Simulation summary

We ran r2SCAN on the (010) surface of Sc6IrAg5 [Cmmm] (14.3 Å film) and found that its mean nearest-neighbour distance is 2.823 angstrom, its z_max − z_min of the slab's atomic positions is 11.91 angstrom and its minimum atomic pair distance r_min is 2.707 angstrom. We ran PBEsol on the (101) surface plane of LaCoAs2 [P4/nmm] (10.9 Å slab) and found that its mean nearest-neighbour distance is 2.520 angstrom, its z_max − z_min of the slab's atomic positions is 9.868 angstrom and its minimum atomic pair distance r_min is 2.216 angstrom. When the (110) surface of lautite (CuAsS) [Pnma] (7.1 Å film) is calculated with PBEsol, the mean nearest-neighbour distance is 2.239 angstrom, the z_max − z_min of the slab's atomic positions is 5.944 angstrom and the minimum atomic pair distance r_min is 2.196 angstrom. We ran r2SCAN on the (11-20) surface plane of Ba2Rh [P-3m1] (6.6 Å slab) and found that its mean nearest-neighbour distance is 2.750 angstrom, its z_max − z_min of the slab's atomic positions is 4.525 angstrom and its minimum atomic pair distance r_min is 2.597 angstrom. We ran r2SCAN on the (110) surface of AuCu [Pm-3m] (6.5 Å film) and found that its mean nearest-neighbour distance is 2.644 angstrom, its z_max − z_min of the slab's atomic positions is 4.325 angstrom and its minimum atomic pair distance r_min is 2.636 angstrom. When the (100) surface of DyCuSb2 [P4/nmm] (4.3 Å film) is calculated with PBEsol, the mean nearest-neighbour distance is 2.719 angstrom, the z_max − z_min of the slab's atomic positions is 3.179 angstrom and the minimum atomic pair distance r_min is 2.574 angstrom. When the (11-20) surface plane of ZrTa2WC4 [R3m] (6.3 Å slab) is calculated with r2SCAN, the mean nearest-neighbour distance is 2.092 angstrom, the z_max − z_min of the slab's atomic positions is 4.795 angstrom and the minimum atomic pair distance r_min is 2.002 angstrom. When the (001) surface of Sr2SiF8 [C2/m] (8.7 Å film) is calculated with HSE06, the mean nearest-neighbour distance is 1.902 angstrom, the z_max − z_min of the slab's atomic positions is 6.941 angstrom and the minimum atomic pair distance r_min is 1.661 angstrom.